Simulation summary

Within harmonic transition-state theory on rev-vdW-DF2, the elementary step HCOO* + * → HCO* + O* on Ru(10-15) (remark: this method missed its lab check on barriers; a much lower path may exist) is found to have a log10 k_fwd (s⁻¹) at 200 °C of 0.5, a log10 k_fwd (s⁻¹) at 300 °C of 2.6, a log10 k_fwd (s⁻¹) at 400 °C of 4.0 and a log₁₀(k_−1/s⁻¹), reverse step, per site with θ = 1 for each reacting adsorbate, T = 300 °C of 0.5.

Within r²SCAN, Si3N4 [P63/m] (β-Si3N4-type structure, in compression along [0001], other stresses relaxed) is found to have a lateral strain ε_lat parallel to [2-1-10] at 0.8% axial shortening of 0.1 %, a lateral strain ε_lat parallel to [2-1-10] at 2% axial shortening of 0.4 %, a lateral strain ε_lat parallel to [2-1-10] at 4% axial shortening of 0.7 %, a lateral strain ε_lat parallel to [2-1-10] at 6% axial shortening of 1.0 %, a lateral strain ε_lat parallel to [2-1-10] at 8% axial shortening of 1.4 % and a lateral strain ε_lat parallel to [2-1-10] at 10% axial shortening of 1.7 %.

gaseous InMe2(dmae) (name: (2-dimethylaminoethoxo)dimethylindium) was studied in ωB97M-V//ωB97X-D3(BJ) (remark: the ion is at best metastable), where its In 5p character of the added electron's orbital after structural rearrangement of the anion equals 45 %, its In 5s character of the added electron's orbital after structural rearrangement of the anion equals 23 %, its C 2p character of the added electron's orbital after structural rearrangement of the anion equals 11 %, its H 1s character of the added electron's orbital after structural rearrangement of the anion equals 5 %, its O 2p character of the added electron's orbital after structural rearrangement of the anion equals 4 % and its weight of the added electron's orbital outside the occupied free-atom shells after rearrangement of the anion equals 8 %.

A C atom (bonded to H, N and 2 C; one of 6 alike) of gaseous tris(N,N'-diisopropylformamidinato)yttrium (Y(iPr-fmd)3) (one molecule in free space) was studied in r2SCAN on r2SCAN+rVV10 geometries, where its ground-state partial charge on C from Bader analysis equals 0.45 e and its Q_Bader of C (final state, incl. core-hole charge) equals -0.70 e.

Within r2SCAN on HSE06 geometries, the point defect H_i in hexagonal gallium(III) nitride (charge 0, spin 1/2, about C3v symmetry, nucleus: Ga with 4 N at 1.94 to 1.96 Å, 3.8 Å from the atom with the most spin, mean of 3 alike) (remark: this charge is never the stable one; rough, as it's sensitive to the k-mesh; the isotropic part lacks core polarization; in a test radical the isotropic part was over 25% off the all-electron value) is found to have an isotropic hf interaction constant a of ⁶⁹Ga of 11.1 MHz and a dipolar hyperfine coupling T(⁶⁹Ga) (A∥ = A_iso + 2T) of 1.08 MHz.

the gas-phase dissociative electron attachment e⁻ + InMe(tBu) → In(tBu) + CH3⁻ was studied in B2GP-PLYP-D3(BJ)//ωB97X-D3(BJ) (remark: not checked against measurements), where its thermochemical threshold at 0 K equals 1.11 eV.

Within r2SCAN+rVV10//rev-vdW-DF2, the reaction Si3H8* → SiH3SiHSiH3* + H* on Si-terminated C54-TiSi2(111) precovered with 10.3 Cl per nm² (1.36 nm² cell) (remark: the same calculation in rev-vdW-DF2 missed its lab check on clean surfaces' barriers; the layer has a lower arrangement that the search missed; the surface itself rearranges; counts from the reactant's rearranged layer; the top may be too high, as its layer is in a higher form than the reactant's; may include a further rebuilding of the surface) is found to have a transition-state energy relative to the gas-phase reactant of 1.89 eV.

The reaction Si-N + NH3 → Si-NH2 + H-N of one molecule with one Si-N bond in amorphous Si2N2O (at one 1.72 Å bond picked as typical, with the attacked Si bonded to 4 N, and the leaving N to 3 Si at angles of 118° and 128° to the bond) was studied in transition-state theory on r2SCAN+rVV10 (remark: not checked against measurements; a learned potential made the glass; the attacked bond doesn't fully break; no tunnelling or back reaction), where its log10(A/s⁻¹) at 900 °C (ZPE term included in A) equals 13.7.

SiMe3(NMe2) adsorbed on α-cristobalite SiO2(101) with 2.4 OSiMe3 and 2.4 OH per nm² (non-dissociative adsorption, θ = 0.61 nm⁻²) was studied in r2SCAN+rVV10 (remark: one of several forms of this termination), where its net charge of the adsorbed species by Bader partitioning equals 0.06 e and its change in vacuum level on adsorption equals -0.22 eV.

Within r2SCAN+rVV10, nonpolar orthorhombic Pbcn Hf0.5Zr0.5O2 co-doped with 3.12% Al on the cation sublattice and 1.56% F on the anion sublattice (relaxed lattice parameters and positions (zero stress), one Zr16Hf15AlO63F SQS, no configurational averaging) is found to have a Q_Bader(Al), mean of 2.61 e, a Q_Bader(Hf), mean of 2.74 e, a Q_Bader(Zr), mean of 2.70 e, a Q_Bader(O), mean of -1.37 e and a Q_Bader(F), mean of -0.86 e.

Within r²SCAN, an In atom (bonded to 5 O and 1 H; to 5 O without the defect; 1.94 Å from the defect) at interstitial H (charge -1; as H on metal; nearest metals In at 1.8 Å, In at 2.0 Å, In at 2.9 Å, Zn at 3.0 Å and Zn at 3.0 Å) in amorphous In-Ga-Zn oxide (In:Ga:Zn = 1:1:2) (remark: such values missed their lab check, which had only other elements; a learned potential made the glass; usually not the lowest form at this charge; includes a lasting rearrangement of the glass) is found to have a ¹¹⁵In quadrupolar coupling constant C_Q of 178 MHz and a quadrupolar asymmetry parameter ηQ of 0.13.

Within rev-vdW-DF2, *CH3CH2CH2 → *CH3CHCH2 + *H on TaSi2(10-12) (Si-terminated) (remark: this method missed its lab check) is found to have an activation energy (Ea) relative to the adsorbed reactant state of 1.08 eV.

Within ωB97X-D3(BJ), gaseous Hf(NH2)2(NMe2)2⁺ (doublet, cation of: diamidobis(dimethylamido)hafnium) is found to have a zero-point energy of 5.771 eV.

the decomposition of adsorbed MoO2 to adsorbed MoO and adsorbed O on silicon-terminated tetragonal MoSi2(112) with 12.1 preadsorbed oxygen atoms per square nanometer (slab area 1.24 × 10⁻¹⁴ cm² per cell) was studied in harmonic transition-state theory on RPBE//rev-vdW-DF2 (remark: the surface itself rearranges; the layer rearranges into a higher form than its reference, and a lower one may exist; an adsorbed atom has sunk below the surface; the layer has a lower arrangement that the search missed; may include a further rebuilding of the surface; the products may have a lower form, or attract), where its log₁₀(k_−1/s⁻¹), reverse step, per site with θ = 1 for each reacting adsorbate, T = 300 °C equals 5.3.

SiHCH3* -> SiCH3* + H* on IrSi(011) with Si termination, in the b < a < c setting was studied in harmonic transition-state theory on rev-vdW-DF2 (remark: this method missed its lab check on barriers; the saddle has no imaginary mode on a rigid slab), where its log10 k_fwd (s⁻¹) at 200 °C equals 8.2, its log10 k_fwd (s⁻¹) at 300 °C equals 8.9, its log10 k_fwd (s⁻¹) at 400 °C equals 9.5 and its log₁₀(k_−1/s⁻¹), reverse step, per site with θ = 1 for each reacting adsorbate, T = 300 °C equals 8.3.

Within r²SCAN, an O atom (bonded to 1 In, 1 Ga and 2 Zn; 2.86 Å from the defect) at an O vacancy (charge 0; the missing O was bonded to 1 In, 1 Ga and 1 Zn; nearest metals In at 1.1 Å, Zn at 1.8 Å, Ga at 2.9 Å, Zn at 3.1 Å and Zn at 3.3 Å) in amorphous indium gallium zinc oxide with an atomic ratio of In:Ga:Zn = 1:1:4 (remark: such values missed their lab check; a learned potential made the glass) is found to have a C_Q (e²qQ/h) of ¹⁷O of -3.09 MHz and a quadrupolar asymmetry parameter ηQ of 0.71.

polar orthorhombic (Pca21) HfO2 with Ba on 3.12% of the cation sites and compensating vacancies on 1.56% of the O sites ((001) film at 0% biaxial strain, one quasi-random Hf31BaO63 cell) was studied in r2SCAN+rVV10, where its Q_Bader(Ba), mean equals 1.52 e, its Q_Bader(Hf), mean equals 2.73 e and its Q_Bader(O), mean equals -1.36 e.

Within r²SCAN, an In atom (with a share of the trapped electrons; neighbours O at 2.12, 2.15 and 2.16 Å; nearest metal Zn at 3.12 Å; 3.01 Å from the defect) at interstitial H (charge -1; as a hydroxyl; nearest metals Zn at 2.6 Å, In at 2.7 Å, In at 2.8 Å, Zn at 2.9 Å and Zn at 2.9 Å) in non-crystalline In-Zn oxide of metal composition In:Zn = 1:3 (remark: not checked against measurements; a learned potential made the glass; it may ionize in a larger cell; metals trap two of the electrons, and in HSE06 such forms are almost never as stable as charge +1; without the cell's charged background, about 0.2 eV higher per unit of positive charge; with the core hole its sign may differ) is found to have an initial-state In 1s core-level binding energy shift relative to the In average in the defect-free film of 0.64 eV and an initial-state In 1s core-level binding energy shift relative to the same atom in the defect-free structure of 0.38 eV.

the (31-43) twin boundary of hexagonal close-packed Zr was studied in RPBE (remark: the same calculation in r2SCAN missed its lab check; may depend on the cell's size; the boundary is a wide layer), where its excess energy of the grain boundary per unit area equals 0.605 J m-2.

Within PBEsol + Boltzmann transport with a constant relaxation time, Heusler GaZrNi2 [Fm-3m, No. 225] (r2SCAN-relaxed structure) (remark: the same calculation in r2SCAN missed its lab check on Hall coefficients for a constant mean free path; the lattice has imaginary phonons at 295 K in one or more functionals; the mean Hall coefficient's sign depends on the scattering that is assumed) is found to have an ordinary Hall coefficient for ωcτ ≪ 1 at 295 K (RH < 0 for electrons) of 0.301 ×10⁻¹⁰ m³/C.

Within r²SCAN, an O vacancy with added H and F near the interface of amorphous SiO2 on amorphous InGaZnO4 (5.6 Å into the amorphous SiO2 from interface 1) (remark: one site in one model; one charge is only metastable; the same calculation in HSE06 missed its lab check) is found to have a Fermi level above the amorphous InGaZnO4 VBM at which charge states +2 and 0 have equal formation energy of 2.77 eV.

Within r2SCAN with semicore states, the 24 In atoms in amorphous InGaZnO4 (defect-free, quenched sample 7) (remark: such values missed their lab check, which had only other elements; a learned potential made the glass) is found to have a mean absolute C_Q(¹¹⁵In) (all sites) of 222 MHz, a ⟨abs(C_Q)⟩ of ¹¹⁵In over the 12 sites with 5 In–O bonds each of 202 MHz and a ⟨abs(C_Q)⟩ of ¹¹⁵In over the 10 sites with 6 In–O bonds each of 241 MHz.

Within PBEsol + Boltzmann transport with a constant mean free path, SrMg2Pd [Cmcm] (r2SCAN structure, axes a < c < b) (remark: the same calculation in r2SCAN missed its lab check; a component's sign depends on the scattering that is assumed; so anisotropic that a polycrystal's value can lie far from the mean) is found to have an ordinary RH (B ∥ a, B → 0, 295 K) of -0.339 ×10⁻¹⁰ m³/C, a normal Hall coefficient at 295 K (low field along b, negative for n-type conduction) of -3.03 ×10⁻¹⁰ m³/C, an ordinary part of the weak-field Hall coefficient at 295 K for H//c (RH < 0 if electron-like) of -0.029 ×10⁻¹⁰ m³/C and a direction-averaged initial slope dρ_H/dB of the ordinary Hall resistivity at 295 K (negative if electron-like) of -1.13 ×10⁻¹⁰ m³/C.

[Pb(NH2OH)(OH)(H2O)4]+ in water (distorted pentagonal pyramidal, singlet, ligand bound by 1 amine N, protonated at O on N; ligand, in any protonation state: hydroxylamine) was studied in B3LYP-D4/C-PCM with no outer waters, where its highest vibrational wavenumber in the harmonic approximation equals 3847 cm^-1.

Slip by [100] on (001) in NiSi2 [Fm-3m] (between atomic planes 1.39 Å apart, under 3% tensile strain along the plane's normal, counting the work against that constant stress) was studied in r²SCAN (remark: not checked against measurements), where its unstable stacking fault energy γ_usf with in-plane relaxation also allowed equals 1507 mJ/m² and its fractional slip displacement at the energy maximum, with lateral as well as normal relaxation equals 0.38.

gaseous TiCpCl2 (name: dichloro(cyclopentadienyl)titanium) was studied in ωB97X-D3(BJ), where its Hirshfeld partial charge on titanium equals 0.36 e, its charge on the Cp moiety from Hirshfeld population analysis equals 0.09 e, its Hirshfeld atomic charge of each Cl equals -0.23 e, its Hirshfeld spin population on the Ti atom equals 0.94, its Hirshfeld α − β electron population of the cyclopentadienyl ligand equals 0.05 and its Hirshfeld spin population ρ_spin of each Cl equals 0.00.

Within HSE06 on r2SCAN geometries, a Ga atom (neighbours O at 1.78, 1.86 and 1.88 Å; nearest metal Zn at 2.68 Å; 1.92 Å from the defect) with the most spin in its sphere at an O vacancy (charge +1; the missing O was bonded to 1 In, 1 Ga and 2 Zn; nearest metals Ga at 1.9 Å, Zn at 2.0 Å, Zn at 2.4 Å, In at 2.6 Å and In at 3.4 Å) in amorphous In-Ga-Zn oxide (In:Ga:Zn = 3:1:2) (remark: not checked against measurements; a learned potential made the glass; this method's Ga and In couplings were 30 to 70% too small in two measured radicals; the isotropic part lacks core polarization; this form is never the stable one in HSE06) is found to have an isotropic component of the ⁶⁹Ga hyperfine coupling tensor of 944 MHz, a smallest-magnitude principal value of the ⁶⁹Ga hyperfine tensor of 883 MHz, an intermediate-magnitude principal value of the ⁶⁹Ga hyperfine tensor of 891 MHz and a largest-magnitude principal value of the ⁶⁹Ga hyperfine tensor of 1058 MHz.

A C atom (in a molecule with no bond to the surface; bonded to 3 H and C; one of 2 alike) of intact adsorbed Ru(EtCp)2 on clean NiAl(110) surface (θ = 1.08 nm⁻²) was studied in RPBE ΔSCF on r2SCAN+rVV10 geometries (remark: its lab check passed, but had no case like this; the hole is probably overscreened in this small cell), where its C 1s core-level binding energy (CLBE, Fermi-level reference, aligned to one measured peak) equals 284.63 eV.

the gas-phase dissociation AlMe3(NCMe)⁻ → AlMe3⁻ + MeCN (NCMe: acetonitrile) was studied in ωB97M-V//ωB97X-D3(BJ) (remark: not checked against measurements), where its dissociation energy at 0 K equals 1.33 eV.

In-doped rocksalt AlN with 8.33% of the cation sites substituted (relaxed lattice parameters and positions (zero stress), one Al44In4N48 SQS, no configurational averaging) was studied in GGA-PBEsol (remark: the same calculation in r2SCAN+rVV10 missed its lab check), where its energy above the wurtzite phase equals 317.9 meV per formula unit.

the reaction Ti(CH3CH(CH2)CH3)CpCl2* + H* → TiCpCl2* + CH3CH(CH3)CH3* on Al-terminated Al3Ti(110) was studied in r2SCAN+rVV10//rev-vdW-DF2 (remark: the same calculation in rev-vdW-DF2 missed its lab check), where its transition-state energy relative to the separately adsorbed reactants equals 0.78 eV.

Within transition-state theory on PBE0-D3(BJ) on r2SCAN+rVV10 geometries, one H2 molecule in amorphous SiOCN with 11 at.% H (Si40O40N18C10H14 model) (remark: not checked against measurements; the glass is a bond-switching model; uncertain by an order of magnitude or more; a real film may be far more permeable; in some cells the top is approximate, as no saddle converged, or one of the path's saddles is unconfirmed, so the barrier may be too low) is found to have a base-10 logarithm of the dilute-gas permeability P in mol/(m s Pa) at 25 °C, median across 5 cells of -17.3, a base-10 logarithm of the dilute-gas permeability P in mol/(m s Pa) at 200 °C, median across 5 cells of -15.9 and a base-10 logarithm of the dilute-gas permeability P in mol/(m s Pa) at 400 °C, median across 5 cells of -15.1.